First-principles data

Compound  Symmetry  Functional  Result
AuZr₄C₂Sb  P6̄m2  r²SCAN  average Bader charge of Zr 1.69 e; average Bader charge of Au -1.35 e; average Bader charge of C -2.19 e; average Bader charge of Sb -1.04 e
LiMgPdSn-type AlCoFeTi  -  r²SCAN  average Bader charge of Ti 1.37 e; average Bader charge of Fe -1.46 e; average Bader charge of Co -1.74 e; average Bader charge of Al 1.83 e
Mn₃FePd₁₂ intermetallic  P4/mmm  r²SCAN  average Bader charge of Mn 0.96 e; average Bader charge of Fe 0.85 e; average Bader charge of Pd -0.31 e
Y3Ni2Ge4  C2/m  r²SCAN  average Bader charge of Y 1.73 e; average Bader charge of Ni -0.75 e; average Bader charge of Ge -0.92 e
Th₆PSe₃S₂  C2/m  r2SCAN+rVV10  average Bader charge of Th 1.72 e; average Bader charge of P -2.10 e; average Bader charge of Se -1.55 e; average Bader charge of S -1.78 e
cesium potassium thallium iodide (Cs₂K₃TlI₆)  C2/m  r2SCAN+rVV10  average Bader charge of Cs 0.80 e; average Bader charge of K 0.83 e; average Bader charge of Tl 0.62 e; average Bader charge of I -0.79 e
Ba2ZrSe4  P21/m  r2SCAN+rVV10  average Bader charge of Ba 1.48 e; average Bader charge of Zr 1.88 e; average Bader charge of Se -1.21 e
potassium dysprosium sulfide (KDyS₂)  R3̄m  r2SCAN+rVV10  average Bader charge of K 0.80 e; average Bader charge of Dy 1.97 e; average Bader charge of S -1.38 e
AgCrS2  P63/mmc  r²SCAN  average Bader charge of Ag 0.35 e; average Bader charge of Cr 1.42 e; average Bader charge of S -0.88 e
CaRhZn intermetallic  Imma  r²SCAN  average Bader charge of Ca 1.30 e; average Bader charge of Rh -1.12 e; average Bader charge of Zn -0.18 e
Sr3Pt8Ag  R3m  r²SCAN  average Bader charge of Sr 1.39 e; average Bader charge of Pt -0.55 e; average Bader charge of Ag 0.21 e
NH₄CuWSe₄  P1  r2SCAN+rVV10  average Bader charge of N -1.14 e; average Bader charge of H 0.48 e; average Bader charge of Cu 0.37 e; average Bader charge of W 1.41 e; average Bader charge of Se -0.64 e
YCo₆Ga₆ intermetallic  Immm  r²SCAN  average Bader charge of Y 1.65 e; average Bader charge of Co -0.22 e; average Bader charge of Ga -0.06 e
9R-MnBaO₃  -  r2SCAN+U  average Bader charge of Ba 1.62 e; average Bader charge of Mn 1.95 e; average Bader charge of O -1.19 e
Sc₆SbAs₂Se₃  C2/m  r²SCAN  average Bader charge of Sc 1.62 e; average Bader charge of Sb -1.61 e; average Bader charge of As -1.86 e; average Bader charge of Se -1.48 e
sodium technetium chloride (NaTcCl₄)  P1̄  r2SCAN+rVV10  average Bader charge of Na 0.89 e; average Bader charge of Tc 1.28 e; average Bader charge of Cl -0.54 e